amorphous In-Ga oxide (In:Ga = 1:5), Ga atom (bonded to 4 O at 1.83 to 1.88 Å) (the higher in coupling of 2 such), defect-free, quenched sample 1 by LAK on r²SCAN geometries (remark: such values missed their lab check; a learned potential made the glass) → gallium-71 quadrupolar coupling C_Q 22.7 MHz
amorphous Ga2O3, Ga atom (bonded to 6 O; to 5 O without the defect; 3.75 Å from the defect) at an O vacancy holding one H (charge -1; as H on metal; the missing O was bonded to 3 Ga; nearest metals Ga at 1.7 Å, Ga at 1.9 Å, Ga at 2.2 Å, Ga at 2.7 Å and Ga at 3.2 Å) by DFT-r2SCAN (remark: such values missed their lab check; a learned potential made the glass; metals trap two of the electrons, and in HSE06 such forms are almost never as stable as charge +1) → gallium-71 quadrupolar coupling C_Q 22.5 MHz, electric field gradient asymmetry parameter 0.13
a-In-Ga-O (cation ratio In:Ga = 1:2), Ga atom (bonded to 5 O; 3.73 Å from the defect) at interstitial H (charge -1; as a hydroxyl; nearest metals Ga at 2.4 Å, In at 2.5 Å, In at 2.8 Å, Ga at 2.9 Å and Ga at 3.0 Å) by DFT-r2SCAN (remark: such values missed their lab check; a learned potential made the glass; it may ionize in a larger cell; metals trap two of the electrons, and in HSE06 such forms are almost never as stable as charge +1) → gallium-71 quadrupolar coupling C_Q 8.5 MHz, electric field gradient asymmetry parameter 0.87
InGaZnO₄ (amorphous, low density, 5.24 g/cm³), Ga atom (bonded to 4 O at 1.81 to 1.89 Å), defect-free, quenched sample 5 by r²SCAN with semicore states (remark: such values missed their lab check; a learned potential made the glass) → gallium-71 quadrupolar coupling C_Q 12.9 MHz
a-In–Ga–Zn–O with cation ratio In:Ga:Zn = 3:2:1, Ga atom (bonded to 4 O; 3.20 Å from the defect) at interstitial H (charge -1; as H on metal; nearest metals In at 1.7 Å, Zn at 2.8 Å, In at 3.1 Å, Ga at 3.2 Å and Ga at 3.2 Å) by LAK on r²SCAN geometries (remark: such values missed their lab check; a learned potential made the glass; usually not the lowest form at this charge) → gallium-71 quadrupolar coupling C_Q 16.2 MHz
amorphous In-Ga-Zn oxide (In:Ga:Zn = 2:2:1), Ga atom (bonded to 4 O at 1.84 to 1.90 Å), defect-free, quenched sample 3 by DFT-r2SCAN (remark: such values missed their lab check; a learned potential made the glass; the sign means little, as η is near 1) → gallium-71 quadrupolar coupling C_Q 12.9 MHz, electric field gradient asymmetry parameter 0.93
a-In-Ga-O (cation ratio In:Ga = 1:1), Ga atom (bonded to 4 O; 3.47 Å from the defect) at interstitial H (charge +1; as a hydroxyl; nearest metals In at 2.7 Å, In at 2.7 Å, In at 2.9 Å, Ga at 2.9 Å and In at 3.0 Å) by LAK on r²SCAN geometries (remark: such values missed their lab check; a learned potential made the glass) → gallium-71 quadrupolar coupling C_Q -14.0 MHz
a-In–Ga–Zn–O with cation ratio In:Ga:Zn = 2:1:1, Ga atom (bonded to 4 O; 2.43 Å from the defect) at an O vacancy holding one H (charge +1; as H on metal; the missing O was bonded to 1 In and 2 Ga; nearest metals In at 1.9 Å, Ga at 2.4 Å, Ga at 2.7 Å, Zn at 3.2 Å and Zn at 3.3 Å) by HSE06 on r²SCAN geometries (remark: such values missed their lab check; a learned potential made the glass) → gallium-71 quadrupolar coupling C_Q 31.5 MHz
a-Ga-Zn-O (cation ratio Ga:Zn = 2:1), Ga atom (bonded to 4 O at 1.85 to 1.89 Å), defect-free, quenched sample 1 by r²SCAN with semicore states (remark: such values missed their lab check; a learned potential made the glass) → gallium-71 quadrupolar coupling C_Q -10.1 MHz
amorphous In-Ga-Zn oxide (In:Ga:Zn = 4:2:3), Ga atom (bonded to 5 O at 1.79 to 2.02 Å), defect-free, quenched sample 4 by r²SCAN with semicore states (remark: such values missed their lab check; a learned potential made the glass) → gallium-71 quadrupolar coupling C_Q -21.7 MHz
a-Ga-Zn-O (cation ratio Ga:Zn = 5:1), Ga atom (bonded to 4 O; 3.60 Å from the defect) at interstitial H (charge -1; as H on metal; nearest metals Ga at 1.6 Å, Ga at 2.5 Å, Ga at 2.8 Å, Ga at 3.0 Å and Ga at 3.3 Å) by LAK on r²SCAN geometries (remark: such values missed their lab check; a learned potential made the glass; usually not the lowest form at this charge) → gallium-71 quadrupolar coupling C_Q -16.9 MHz
a-In–Ga–Zn–O with cation ratio In:Ga:Zn = 1:3:2, Ga atom (with a share of the trapped electrons; neighbours O at 1.83, 1.88 and 1.89 Å; nearest metal In at 2.57 Å; 2.67 Å from the defect) at an O vacancy holding one H (charge -1; as H on metal; the missing O was bonded to 2 Ga and 1 Zn; nearest metals Zn at 1.9 Å, Ga at 2.0 Å, Ga at 2.7 Å, Ga at 3.2 Å and In at 3.4 Å) by LAK on r²SCAN geometries (remark: such values missed their lab check; a learned potential made the glass; metals trap two of the electrons, and in HSE06 such forms are almost never as stable as charge +1) → gallium-71 quadrupolar coupling C_Q -16.0 MHz, electric field gradient asymmetry parameter 0.53
a-In–Ga–Zn–O with cation ratio In:Ga:Zn = 3:1:2, Ga atom (bonded to 4 O; 2.50 Å from the defect) at interstitial H (charge -1; as a hydroxyl; nearest metals Ga at 2.5 Å, In at 2.8 Å, Zn at 2.8 Å, Zn at 3.2 Å and Ga at 3.3 Å) by LAK on r²SCAN geometries (remark: such values missed their lab check; a learned potential made the glass; it may ionize in a larger cell; metals trap two of the electrons, and in HSE06 such forms are almost never as stable as charge +1) → gallium-71 quadrupolar coupling C_Q 25.3 MHz
a-In-Ga-O (cation ratio In:Ga = 3:1), Ga atom (bonded to 4 O; 3.31 Å from the defect) at interstitial H (charge +1; as a hydroxyl; nearest metals In at 2.8 Å, Ga at 2.9 Å, In at 2.9 Å, In at 3.1 Å and In at 3.1 Å) by LAK on r²SCAN geometries (remark: such values missed their lab check; a learned potential made the glass; includes a lasting rearrangement of the glass) → gallium-71 quadrupolar coupling C_Q -10.8 MHz
a-In–Ga–Zn–O with cation ratio In:Ga:Zn = 1:2:1, Ga atom (bonded to 4 O at 1.83 to 1.85 Å), defect-free, quenched sample 1 by HSE06 on r²SCAN geometries (remark: such values missed their lab check; a learned potential made the glass) → gallium-71 quadrupolar coupling C_Q 11.4 MHz
amorphous In-Ga-Zn oxide (In:Ga:Zn = 1:1:2), Ga atom (bonded to 4 O at 1.80 to 1.92 Å), defect-free, quenched sample 1 by HSE06 on r²SCAN geometries (remark: such values missed their lab check; a learned potential made the glass) → gallium-71 quadrupolar coupling C_Q 18.8 MHz